Computed values

r2SCAN run on hexagonal Zr₂Ir₃Al intermetallic [P6₃/mmc] finished: K_0 = 220 GPa
r2SCAN run on tetragonal BaCa₄Si₃ (barium calcium silicide) [P4/mmm] finished: K_0 = 39 GPa
r2SCAN+rVV10 run on monoclinic BaIn₃Bi₂ intermetallic [C2/m] finished: K_0 = 32 GPa
r2SCAN run on Nb2Ni9Al [P4/mmm] finished: K_0 = 219 GPa
r2SCAN run on hexagonal Ti₃Cu₂In₃ intermetallic [P-62m] finished: K_0 = 111 GPa
r2SCAN run on cubic Ca₄Pd₇Au₆ intermetallic [Im-3m] finished: K_0 = 103 GPa
r2SCAN+U run on triclinic SrFe₄O₈ (strontium iron oxide) [P-1] finished: K_0 = 87 GPa
r2SCAN run on monoclinic Ni₁₉Ge₁₂ (nickel germanide) [C2] finished: K_0 = 172 GPa
r2SCAN run on orthorhombic Sr₂RhPdAl₄ intermetallic [Amm2] finished: K_0 = 58 GPa
r2SCAN run on tetragonal SrScS₂F [P4/mmm] finished: K_0 = 78 GPa
r2SCAN+U run on trigonal NiIrAsO₆ [P-31c] finished: K_0 = 165 GPa
r2SCAN run on Y3PdPt8 [R3m] finished: K_0 = 174 GPa